Calculated properties

Crystal; Space group; Method; Energy of formation [eV/atom]
LaMnHfO5; Pc, #7; r2SCAN+U; -3.29